First-principles data

1. 4H-SiC (P63mc), Si_C defect, 4H polytype, charge +1, nearly C3v symmetry: PBEsol at r2SCAN's lattice (remark: may depend on the cell's size and k-points) ⟨d(Si–Si)⟩ over 4 Si neighbors of the defect Si 2.181 angstrom